Simulation summary

Within rSCAN, rhombohedral SnPbSSe (10-10) [#166] (6.0 Å film) (remark: doubtful: it includes the strain energy of another functional's geometry) is found to have an E_surf of 0.31 J/m².
tetragonal AlCo8 (101) [#139] (9.4 Å film) was studied in MEAM (force field), where its E_surf equals 2.05 J/m².